According to r2SCAN+rVV10, Zn and Zr co-doped wurtzite AlN (8.33% and 8.33% of cation sites, respectively) (Al₄₀Zn₄Zr₄N₄₈ SQS (one configuration), (0001) film strained biaxially by -2%, homogeneous +P to -P or reverse switching through the layered hexagonal structure) has a transition-state volume per cation of 19.52 Å3, an axial ratio c/a at the transition state of 1.512 and a calculated energy band gap (at the transition state) of 2.2 eV.